Simulation summary

WSi2, (001) film, about 8 Å thick, with As for the outermost Si by GGA-PBE → average DOS within approximately ±0.2 eV of the Fermi level 0.733 states/eV per atom
Ir2GeSi (space group P21), (100) surface, 9.7 Å film by GGA-PBE → average DOS within approximately ±0.2 eV of the Fermi level 0.400 states/eV per atom
VReSi₄, (100) slab, approximately 8 Å in thickness, {001}-oriented in the parent tetragonal frame, gallium in place of the outermost silicon by GGA-PBEsol → average DOS within approximately ±0.2 eV of the Fermi level 0.760 states/eV per atom
ScRu, (110) slab, thickness of about 9 Å, with substitution of the outermost Sc by Nb by r²SCAN → average DOS within approximately ±0.2 eV of the Fermi level 0.732 states/eV per atom
hexagonal barium disilicide (space group P6/mmm), (112̄0) surface plane, 12.3 Å thick film by GGA-PBEsol → average DOS within approximately ±0.2 eV of the Fermi level 0.370 states/eV per atom
hexagonal LiZrTa (space group P6₃/mmc) by optB88-vdW → average DOS within approximately ±0.2 eV of the Fermi level 1.466 states/eV per atom
monoclinic Fe₃Ni₂ (space group C2/m) by GGA-PBEsol → average DOS within approximately ±0.2 eV of the Fermi level 1.115 states/eV per atom, largest local magnetic moment (spin contribution) 2.497 μ_B [experiment: Fe0.6Ni0.4 (alloy, Fm-3m): ordered moment = 2.44 μB (polycrystal, for Fe, 298 K, disordered, neutron scattering)]
manganese phosphide, (100) slab, ≈8-Å-thick layer by LDA → average DOS within approximately ±0.2 eV of the Fermi level 1.011 states/eV per atom